DFT results

| Compound | System | Method | Remark | Minimum eigenvalue of ΔP_ij = P_ij(saddle) − ⟨P_ij(ground state)⟩, averaged over orientations, P being the elastic dipole tensor (positive for expansion) [eV] | Second-largest eigenvalue of the migration dipole tensor P_sad − ⟨P_gs⟩, ground state averaged over its orientations, positive sign for dilation [eV] | Maximum eigenvalue of the elastic dipole difference P_saddle − ⟨P_gs⟩, with ⟨ ⟩ the average over orientations (positive = expansive) [eV] |
|---|---|---|---|---|---|---|
| baddeleyite-type HfO₂ | Ti diffusing interstitially, path: the lowest for long-range travel along one line, charge +4 | PBEsol | a rival form or path lies close; not checked against measurements | 1.6 | 6.8 | 19.3 |
| 4H-SiC | vacancy-mediated Al diffusion on the Si sublattice, path: the lowest for long-range travel within one plane, charge -1 | r2SCAN | a rival form or path lies close; the pair may not be bound; the supercell may bias an open shell's anisotropy; not checked against measurements | 5.1 | 8.4 | 31.9 |